Compound, Space group, System, Theory, Remark, Zero-phonon energy for hole capture at a centre of charge 0 [eV], Reorganization energy for hole capture by the q = 0 defect [eV], avg. phonon energy (h⁺ capture at q = 0) [meV], "HR factor S, lower limit (h⁺ capture, charge state 0)", Classical NMP hole-capture barrier (initial charge state 0) [eV], Luminescence band maximum for radiative capture of a hole by the defect with charge 0 [eV]
Ba2TiS4, #62, Ta-on-Ti substitution, r2SCAN+rVV10 with HSE06 band edges, further charges may be stable, 2.61, 0.44, 32, 13.5, 2.71, 2.17